{"compound": "UB2O6", "space_group": "C2, monoclinic", "system": "isolated sheet, 2-layer stack", "method": "HSE06+D3(BJ)", "computed band gap [eV]": 4.86}
{"compound": "MgLaNiAl", "system": "(110) film, about 8 Å thick (on the ordered crystal's own axes), with Tl for the outermost Al", "method": "WC", "computed band gap [eV]": 0.00}
{"compound": "tantalum iridium aluminum antimonide (Ta2Ir2AlSb)", "space_group": "I-42d, tetragonal", "method": "DFT-HSE06", "computed band gap [eV]": 1.25}
{"compound": "Ta-Ag-Al compound Ta2AgAl3", "space_group": "P63/mmc, hexagonal", "method": "DFT-r2SCAN", "computed band gap [eV]": 0.00}
{"compound": "Zr6MoAg", "space_group": "C2/m", "system": "(100) surface, 11.6 Å film", "method": "DFT (LDA)", "computed band gap [eV]": 0.00}
{"compound": "Ta-Ni compound Ta2Ni3", "space_group": "P4/nmm, tetragonal", "system": "(1 1 0) surface, film thickness 4.4 Å", "method": "DFT-HSE06", "computed band gap [eV]": 0.00}
{"compound": "magnesium niobium carbide (MgNb2C)", "space_group": "Cm, monoclinic", "method": "WC", "computed band gap [eV]": 0.00}
{"compound": "(1 0 0)-oriented ZnInNO surface", "space_group": "Pca21, orthorhombic", "system": "film thickness 5.9 Å", "method": "HISS", "computed band gap [eV]": 2.38}
{"compound": "Re-Ga compound ReGa3", "space_group": "P42/mnm, tetragonal", "system": "(1 0 0) surface, film thickness 16.2 Å", "method": "DFT-r2SCAN", "computed band gap [eV]": 0.00}
{"compound": "HfZrNbS6", "space_group": "P312", "system": "sheet, 4 layers", "method": "HSEsol", "computed band gap [eV]": 0.00}
{"compound": "AuAsTe", "space_group": "P-1, triclinic", "method": "DFT-HSE06", "computed band gap [eV]": 0.00}
{"compound": "scandium hafnium silicide (ScHf2Si2)", "space_group": "P4/mbm, tetragonal", "system": "(1 0 0) surface, film thickness 3.5 Å", "method": "r²SCAN+SOC", "computed band gap [eV]": 0.00}
{"compound": "Mg2Cd2S3Te", "space_group": "P3m1", "system": "(11-20) surface, 8.4 Å film", "method": "sX-LDA", "computed band gap [eV]": 2.18}
{"compound": "(1 1 0)-oriented ordered W0.5Mo0.5Pt2 surface", "space_group": "P4/mmm, tetragonal", "system": "film thickness 3.9 Å", "method": "rev-vdW-DF2", "computed band gap [eV]": 0.00}
{"compound": "ordered MoSSe0.5Te0.5", "space_group": "Cm, monoclinic", "system": "isolated sheet, 2-layer stack", "method": "HSE06+D3", "computed band gap [eV]": 1.34}
{"compound": "RbMo3Se3", "space_group": "P63/m", "system": "(10-10) surface, 8.0 Å film", "method": "DFT-HSE06", "computed band gap [eV]": 0.00}